DFT results

Within rev-vdW-DF2, ordered TiReS3.5Se0.5 in P3m1 (external pressure of 2 GPa) is found to have a volume of 17.8 Å³ per atom.

Within LDA, AgZrPd2 in P6_3/mmc is found to have a volume of 17.0 Å³ per atom.

ordered In0.75Ga0.25As in I4/mmm (external pressure of 1 GPa) was studied in PBEsol, where its volume equals 21.4 Å³ per atom.

Within rVV10, C5H4N2O3Se2 in P-1 (external pressure of 6 GPa) (remark: doubtful: the cell isn't fully relaxed) is found to have a volume of 9.8 Å³ per atom.

Within PBEsol, Cd4Pd6SnPb in C2/m is found to have a volume of 17.2 Å³ per atom.

Within AM05, Re5In in Cmmm is found to have a volume of 15.2 Å³ per atom.

U2Zr in P6/mmm was studied in PBEsol, where its volume equals 19.7 Å³ per atom.

Within MACE-MPA-0 (machine-learned potential), FeCo5Al4 in P4/mmm (external pressure of 5 GPa) is found to have a volume of 11.3 Å³ per atom.